{"formula": "α-cristobalite SiO2 (101) with silanol number α_OH = 4.9 nm⁻² (single silanols)", "case": "O atom (in C9H21O3Ti; bonded to C and Ti; one of 3 alike) of the adsorbed product of the step O-SiMe3* + Ti(OiPr)4 → O-Ti(OiPr)3* + SiMe3(OiPr) (earlier: SiMe3(NMe2) binds at O-H and loses NMe2 as HNMe2), surface coverage 0.61 nm⁻²", "xc": "r2SCAN+rVV10", "remark": "the product may have lower forms", "bond length O-C [Å]": 1.43, "bond length O-Ti [Å]": 1.78, "height above the adsorbate-free surface's top heavy atom [Å]": 2.4}
{"formula": "Si(001)/SiO2/HfO2 stack", "case": "Si atom (bonded to 3 O at 1.66 to 1.69 Å and 1 Hf at 2.75 Å; 1.5 Å from the defect's centre; 0.9 Å into the amorphous SiO2 from the SiO2/HfO2 interface nearest the channel's upper face) at an O vacancy (charge 0; 0.5 Å into the amorphous SiO2 from the SiO2/HfO2 interface nearest the channel's upper face) in a stack", "xc": "HSE06 ΔSCF", "remark": "atoms' shifts narrowly missed their lab check; one small model of the interface; the frozen core made Si's shifts 12% too large in test molecules", "core-level Si 2p binding-energy shift (relative to the same atom without the defect) [eV]": -1.89}